Calculated properties

Formula; Symmetry; Functional; Remark; Result
NaScTe2; No. 166; DFT-PBEsol; without LO-TO splitting; highest-frequency Γ mode without LO–TO splitting 243 cm-1
NiCuAl; No. 63; AM05; -; volume per atom 11.6 A^3/atom